Calculated properties

crystal & space group & case & method & remark & result \\
\hline
α-quartz SiO2 & P3221 & P on Si's site next to a vacancy of O, charge 0, spin 1/2, about C1 symmetry, nucleus: Si with 3 O at 1.64 Å, with the most spin & DD-PBE0 on HSE06 geometries & - & integrated spin magnetization in the atom's Voronoi volume 0.428 electrons \\
tetragonal BaTiO₃(001) thin film (space group P4mm) with aluminum (001) top and bottom electrodes shorted together & - & 17 cation planes thick, ending in BaO, fcc Al strained to fit the film, abrupt single-domain model & r²SCAN+rVV10 & not checked against measurements; an electrode reconstructed; sensitive to spin; carriers spilled into the film in r2SCAN+rVV10, so barriers and fields reflect a pinned band edge, not the interface; rough, as the potential in the film isn't linear & displacement field D in the middle of the film 8.8 μC cm⁻² \\
O-site N dopant in amorphous InGaZnO (In/Ga/Zn = 1/2/1) & - & at an O site originally bonded to Zn at 1.99 Å, In at 2.16 Å, Ga at 2.18 Å, In at 2.23 Å & HSE & a learned potential made the glass; not checked against measurements, and a related check on crystals missed; a single hole may be bound too weakly; one site in one model & (0/+1) thermodynamic transition level below the conduction band edge 2.04 eV; (−1/0) thermodynamic transition level below the conduction band edge 0.60 eV; (0/+1) thermodynamic transition level above the valence band edge 0.70 eV; (−1/0) thermodynamic transition level above the valence band edge 2.14 eV \\
zinc-blende AlSb & - & Ni replacing Al (Ni_Al) & r²SCAN+rVV10 with HSE06 band edges & a further charge may be stable; this method missed its lab check & most positive stable charge 0.00 e; minimum stable charge state -2 e \\
V_O near the a-SiO₂/a-InGaZnO₄ interface, model 2 & - & 0.4 Å into the amorphous SiO2 from interface 1, at a site bonded to 2 In + 1 Si & r²SCAN & one site in one model; shallow levels aren't counted; includes a wider rearrangement of the stack & most stable defect charge state with the Fermi energy at the amorphous InGaZnO₄ valence-band edge 2 e; defect charge state with the Fermi level at the conduction band edge of amorphous InGaZnO₄ 0.00 e \\
aqueous SiF₃-OSi(OH)₃ + F⁻ reaction (Si–O cleavage, SiO₂ cluster model) & - & 3 further explicit waters, etchant at 1 mol/L, associative path & PBE0-D3(BJ)/SMD//B3LYP-D4 & this method missed its lab check & G_rel of the reactant complex (RC) at 25 °C, with the infinitely separated reactants set to zero 12.8 kJ/mol; Gibbs free energy at 25 °C of adduct intermediate Int1 referenced to the infinitely separated reactants -38.9 kJ/mol; Gibbs free energy of TS2 (Si–O bond formation) relative to the separated reactants at 25 °C -7.4 kJ/mol; Gibbs free energy of the second intermediate (adduct) relative to the separated reactants at 25 °C -23.0 kJ/mol; Gibbs free energy of TS3 (3 H transfers) relative to the separated reactants at 25 °C 4.0 kJ/mol; Gibbs free energy of the third intermediate (adduct) relative to the separated reactants at 25 °C -4.4 kJ/mol \\
amorphous In-Zn-O with In:Zn = 1:1 & - & O atom (bonded to 3 In and 1 Zn at 1.92 to 2.41 Å), defect-free, quenched sample 4 & LAK on r²SCAN geometries & such values missed their lab check; a learned potential made the glass & electric quadrupole coupling constant C_Q of the O-17 nucleus 3.06 MHz \\
3R-MoS2 & R3m & Si on Mo's site & HSE & - & (−1/0) thermodynamic transition level above the valence band edge 0.21 eV; (−1/0) thermodynamic transition level below the conduction band edge 1.13 eV; (−2/−1) thermodynamic transition level above the valence band edge 0.60 eV; (−2/−1) thermodynamic transition level below the conduction band edge 0.74 eV \\
TaBr₃* on Al-terminated Al₃Ta(110) & - & - & rev-vdW-DF2 & this method missed its lab check on binding energies & ΔG_ads (harmonic approximation, 200 °C, 10 Pa) -2.74 eV; ΔG_ads (harmonic approximation, 300 °C, 10 Pa) -2.45 eV; ΔG_ads (harmonic approximation, 400 °C, 10 Pa) -2.16 eV \\
a-Al₂O₃ slab with 7.2 surface OH per nm² & - & reaction PhSH → SPh* + H* (by S-H scission; PhSH = benzenethiol), 1.11 nm² cell & r²SCAN+rVV10 & one patch of a glass that a learned potential made; the slab has a lower form & QTAIM charge of the reacting Al atom at the transition state 2.58 e; QTAIM charge of the reacting O atom at the transition state -1.58 e; QTAIM charge of the reacting S atom at the transition state -0.47 e; QTAIM charge of the reacting H atom at the transition state 0.44 e \\
amorphous InGaZnO4 of low density (5.53 g/cm³) & - & H atom (neighbours Ga at 1.58 Å (which has 3 O), In at 2.28 Å (5 O); nearest O at 2.66 and 2.66 Å) at an O vacancy holding two H (charge 0; as two H on metals; the missing O was bonded to 1 In and 2 Ga; nearest metals Ga at 1.6 Å, In at 2.2 Å, Ga at 2.5 Å, Zn at 2.9 Å and Ga at 3.6 Å) & r²SCAN & such values missed their lab check, which had only other elements; a learned potential made the glass & quadrupolar coupling C_Q(²H) 0.070 MHz; electric-field-gradient (EFG) asymmetry η 0.17 \\
a shorted capacitor of wurtzite GaN (0001) between Ta-ended TaC(111) electrodes & - & 8 cation planes thick, rock-salt TaC strained to fit the film, single domain & r²SCAN+rVV10 & not checked against measurements & mean bulk cation–anion polar displacement along the out-of-plane direction 0.64 Å \\